Computed values

Formula  Space group  Theory  Result
cubic Sc₄RhIn₁₂  Im3̄m  r2SCAN  electric field gradient V_zz at Sc 1.68 ×10²¹ V/m²; η_Q(Sc) 0.00; Sc quadrupolar coupling constant C_Q (absolute value) 8.93 MHz; highest pure quadrupole resonance frequency of scandium 1.91 MHz; electric field gradient V_zz at Rh 0.00 ×10²¹ V/m²
ScMg2Sn  P4/mmm  r2SCAN  R at λ = 450 nm 55 %; R at λ = 550 nm 52 %; R at λ = 633 nm 50 %; R at λ = 650 nm 50 %